Formula & Space group & Theory & Result \\
\hline
Ba$_{2}$Zn$_{4}$InGe$_{3}$ & P$\bar{4}$m2 & r2SCAN & interband imaginary permittivity ε″ at 0.5 eV 36; interband imaginary permittivity ε″ at 0.75 eV 25; interband imaginary permittivity ε″ at 1 eV 19; interband imaginary permittivity ε″ at 1.25 eV 14; interband imaginary permittivity ε″ at 1.5 eV 15; interband imaginary permittivity ε″ at 2 eV 19 \\
monoclinic barium zinc pyrovanadate & No. 14 & r2SCAN shifted to the HSE06 gap & long-wavelength refractive index 2.00; high-frequency relative permittivity 3.98; RI at 589 nm 2.05; birefringence Δn at long wavelengths 0.092; Δn at 589 nm 0.107; Abbe no. 27 \\